Calculated properties

- aqueous conversion of [SiO(H2SiO4)(OH)2]²⁻ (tetrahedral, singlet, ligand bound by 1 O, protonated at O ×2) to [Si(H2SiO4)(OH)4]²⁻ (trigonal bipyramidal, singlet, ligand bound by 1 O, protonated at O ×2), balanced by liquid water; ligand, in any protonation state: silicate: PBE0-D3(BJ)/SMD//B3LYP-D4 with no outer waters (remark: not checked against measurements) standard Gibbs energy change at 25 °C 25.4 kJ/mol
- atomic O adsorbed on bare amorphous HfO2, coverage 0.84 per nm²: RPBE-D3//r2SCAN+rVV10 (remark: not checked against measurements; one small patch, and a learned potential made the glass) adsorption energy (negative if bound) -2.53 eV, adsorption energy (against half a free O2 molecule) 0.37 eV
- amorphous In-Ga-Zn-O (In:Ga:Zn = 3:1:2), O vacancy holding one H (charge 0; as H on metal; the missing O was bonded to 3 In and 1 Ga; nearest metals In at 2.0 Å, Ga at 2.1 Å, In at 2.2 Å, In at 2.3 Å and Zn at 3.2 Å): HSE06 (remark: not checked against measurements; a learned potential made the glass; it may ionize in a larger cell) energy relative to the mean of the two neighbouring charge states (positive if this form is never stable) 0.46 eV
- CF4 adsorbed on 4H-SiC(0001), with one H on each top Si atom, coverage 1.02 per nm², intact: HSE06-D3//r2SCAN+rVV10 (remark: not checked against measurements) adsorption energy (negative if bound) -0.13 eV